Calculated properties

r2SCAN+rVV10 predicts that K2BaMgSb2 (Pmc21) has a mean Bader basin volume (K) of 24.5 Å³, a mean Bader basin volume (Ba) of 30.1 Å³, a mean Bader basin volume (Mg) of 9.6 Å³ and a mean Bader basin volume (Sb) of 61.8 Å³.
r2SCAN+rVV10 predicts that BaLa3Se4 (P63/mmc) has a mean Bader basin volume (Ba) of 28.9 Å³, a mean Bader basin volume (La) of 23.6 Å³ and a mean Bader basin volume (Se) of 34.5 Å³.
r²SCAN predicts that YTaN2 (R-3m) has a mean Bader basin volume (Y) of 12.5 Å³, a mean Bader basin volume (Ta) of 11.5 Å³ and a mean Bader basin volume (N) of 12.3 Å³.
r²SCAN predicts that Cu2GaSe3 (Imm2) has a mean Bader basin volume (Cu) of 14.7 Å³, a mean Bader basin volume (Ga) of 14.8 Å³ and a mean Bader basin volume (Se) of 27.8 Å³.
r²SCAN gives Cu2ZnO4 (P3m1) a mean Bader basin volume (Cu) of 8.0 Å³, a mean Bader basin volume (Zn) of 9.6 Å³ and a mean Bader basin volume (O) of 11.3 Å³.
r²SCAN gives PdPtCu4 (F-43m) a mean Bader basin volume (Pd) of 15.6 Å³, a mean Bader basin volume (Pt) of 18.3 Å³ and a mean Bader basin volume (Cu) of 10.4 Å³.
r²SCAN gives MnCo2Pt8 (C2/m) a mean Bader basin volume (Mn) of 9.6 Å³, a mean Bader basin volume (Co) of 9.9 Å³ and a mean Bader basin volume (Pt) of 16.4 Å³.
r2SCAN+rVV10 gives Y4Bi3Sb (P2/c) a mean Bader basin volume (Y) of 17.3 Å³, a mean Bader basin volume (Bi) of 44.4 Å³ and a mean Bader basin volume (Sb) of 43.4 Å³.